{"compound": "the reaction PF3* → PF2* + F* on Rh(100)", "method": "harmonic transition-state theory on rev-vdW-DF2", "remark": "this method missed its lab check on barriers", "log10 of the forward rate constant in s⁻¹ (200 °C)": 3.4, "log10 of the forward rate constant in s⁻¹ (300 °C)": 5.0, "log10 of the forward rate constant in s⁻¹ (400 °C)": 6.2, "log10 of the backward rate constant in s⁻¹ (300 °C, per site at unit coverages)": 4.9, "log10 of the reaction probability per collision from the gas (300 °C)": 0.0}
{"compound": "elementary step CHOH* → CH* + OH* over Ir(111) in the presence of 5.8 preadsorbed CH3C species per nm²", "system": "A = 1.03 nm²", "method": "harmonic transition-state theory on r2SCAN+rVV10//rev-vdW-DF2", "remark": "the same calculation in rev-vdW-DF2 missed its lab check on clean surfaces' barriers", "log10 of the forward rate constant in s⁻¹ (200 °C)": 7.5, "log10 of the forward rate constant in s⁻¹ (300 °C)": 8.5, "log10 of the forward rate constant in s⁻¹ (400 °C)": 9.2, "log10 of the backward rate constant in s⁻¹ (300 °C, per site at unit coverages)": 4.8}